Computed values

monoclinic ZrO2 (P21/c), Cl on O's site next to Sc on Zr's site, charge -1, spin 1/2, on the O site with 3 Zr at a mean 2.09 Å, about C1 symmetry, nucleus: Sc with 6 O at 2.03 to 2.61 Å and 1 Cl at 2.40 Å, part of the defect, 4.63 Å from the atom with the most spin by r²SCAN on HSE06 geometries => Voronoi spin population of the atom 0.001 electrons
(2×1)-reconstructed Ge(100) surface with each dimer atom capped by a single H, etch step (*Ge)Ge(OH)3 + H2O(g) + NH3(g) → *GeH + Ge(OH)4(g) + NH3(g) (H2O breaking the last Ge-Ge back bond, with NH3 as the proton's relay; once the site has reacted with 2 H2O), supercell cross-section 1.28 nm² by HSE06-D3(BJ)//r²SCAN+rVV10 with a ωB97M-V cluster correction (remark: not checked against measurements) => simultaneous adsorption energy of both reactant molecules (below zero when bound) -0.95 eV